Formula & Space group & Case & Method & Remark & Result \\
\hline
Ga$_{7}$BAs$_{4}$Sb$_{4}$ & #38 & - & MACE-MPA-0 (machine-learned potential) & - & formation energy -0.14 eV atom⁻¹ \\
HfPd5In4 & P4/mmm & (110) surface, 9.4 Å film & HSE12s & doubtful: it includes the strain energy of another functional's geometry & surface energy γ 1.00 J m-2 \\
NbMoSe$_{4}$ & - & atomically thin sheet & rMS-RPBEl & - & vacuum work function 5.40 eV \\
CdZn$_{3}$S$_{2}$Se$_{2}$ & #6 & neutral sulfur-on-cadmium antisite, 32-atom cell, chemical potentials of the pure elements & LDA & doubtful: it includes the strain energy of another functional's geometry & formation enthalpy 2.99 eV \\
Co3Si & Fm-3m & Al substituting for Si, 1 in 8 & PBEsol & - & a-axis lattice constant 5.518 angstrom; average of the 8 shortest interatomic distances from the doping site 2.458 angstrom; volume change per atom 0.589 % \\
Sn$_{4}$Te$_{3}$S & #36 & - & HSE06 & - & theoretical bandgap energy 0.89 eV \\
SrLaRu$_{2}$Ge$_{2}$ & #99 & - & r2SCAN & - & a-axis lattice constant 4.359 angstrom; unit-cell edge length c 7.178 angstrom \\
AuZnGe & F-43m & (110) surface, 10.7 Å film & HSE06 & - & density of states within about 0.2 eV of the Fermi energy 0.223 states/eV per atom \\
Ni2HfGe2 & P4/nmm & (100) surface, 7.5 Å film & HSE06 & - & vacuum work function 4.28 eV \\
Ga$_{3}$Al$_{3}$PAs$_{5}$ & #1 & neutral gallium-on-aluminum antisite (site 2 of 3), 24-atom cell, chemical potentials of the pure elements & AM05 & doubtful: it includes the strain energy of another functional's geometry & formation enthalpy 0.16 eV \\
Heusler ScPd2Al & Fm-3m & Ga substituting for Al, 1 in 8 & r2SCAN & - & a-axis lattice constant 6.342 angstrom; average of the 8 shortest interatomic distances from the doping site 2.776 angstrom; volume change per atom -0.019 % \\
Ga$_{2}$AlPAs$_{2}$ & #156 & neutral vacancy on the gallium sublattice (site 1 of 4), 48-atom simulation cell & PBEsol+SOC & - & maximum local spin moment 0.209 μB; magnitude of the largest atomic orbital magnetic moment 0.003 μB \\
Li$_{4}$HfTi$_{3}$Rh$_{4}$Pb$_{4}$ & #215 & - & LAK & doubtful & orientationally averaged effective hole mass (harmonic average) 0.730 m₀ \\
ScTe & #194 & lead-for-scandium substitution, site fraction 1/16 & PET-MAD-S 1.6 (machine-learned potential) & - & substitution energy E$_{sub}$ 2.57 eV \\
Au$_{2}$InAlTe$_{4}$ & #121 & - & PBEsol & - & VRH shear modulus G 16.37 GPa; E$_{Hill}$ 44.53 GPa; elastic constant C$_{11}$ 66.26 GPa; elastic constant C$_{12}$ 46.56 GPa; elastic constant C$_{13}$ 46.63 GPa; elastic constant C$_{33}$ 65.95 GPa \\
ZrTe3 & P21/m & sheet, 1 layer & MACE-MPA-0 (machine-learned potential) & doubtful: it includes the strain energy of another functional's geometry & formation energy -0.73 eV atom⁻¹ \\
MgCu2 & P63/mmc & Mn substituting for Mg, 1 in 12 & PBEsol & - & substitution energy E$_{sub}$ 1.16 eV \\
Co$_{4}$PdNi & #38 & (010)-oriented surface, 5.1 Å thick & HSE06 & doubtful & vacuum work function 4.30 eV \\
MoNi3 & Pmmn & (001) surface, 13.2 Å film & r2SCAN & - & density of states within about 0.2 eV of the Fermi energy 0.751 states/eV per atom \\
Ag$_{7}$Cu$_{3}$ & #123 & (110)-oriented surface, 6.0 Å thick & r2SCAN+rVV10 & doubtful & density of states within about 0.2 eV of the Fermi energy 0.246 states/eV per atom \\
LiZnCl$_{3}$ & #12 & - & MACE-MPA-0+D3(BJ) (machine-learned potential) & - & formation energy -1.58 eV atom⁻¹ \\
WVO$_{4}$ & #109 & (110)-oriented surface, 7.1 Å thick & r2SCAN & - & average nearest-neighbor distance 1.879 angstrom; vertical distance between the film's topmost and bottommost nuclei 7.277 angstrom; minimum distance between any two atoms 1.842 angstrom \\
TaWS$_{2}$Se$_{2}$ & #160 & tellurium-for-selenium substitution (next to 3 W), site fraction 1/8 & optB88-vdW & doubtful: the average over energy may be far from the value at the Fermi level itself, and can even change the other way & density of states within about 0.4 eV of the Fermi energy 0.361 states/eV per atom \\
Fe$_{3}$CoP$_{4}$ & #6 & neutral vacancy on the phosphorus sublattice (site 4 of 4), 32-atom simulation cell & MGGAC & doubtful & density of states within about 0.4 eV of the Fermi energy 0.398 states/eV per atom; DOS spin polarization near E$_{F}$ -33.43 %; net spin magnetization integrated over the cell 8.351 μB; maximum local spin moment 1.671 μB \\